Computed values

ScGaAl4N6 (P3m1), O substituting for N (site 2 of 6), 1 in 24 by r²SCAN → substitutional energy -0.79 eV
ScIn4N5 (Cm), (010) surface, 5.3 Å film by optB88-vdW (remark: doubtful: it includes the strain energy of another functional's geometry) → γ$_{surf}$ 1.65 J m-2
monoclinic Hf$_2$ZrNi$_2$Si$_3$ (#12) by PET-OMat-S (machine-learned potential) → compression modulus 161 GPa
orthorhombic Ni$_5$Al (#59) by SevenNet-0 (machine-learned potential) → G$_{Hill}$ 70.29 GPa, VRH Young's modulus 189.2 GPa, isotropic Poisson ratio (VRH) 0.346, isotropic aggregate V$_P$ 6.097 km/s, speed of sound (shear waves, polycrystal) 2.960 km/s, Θ$_D$ (elastic) 444.5 K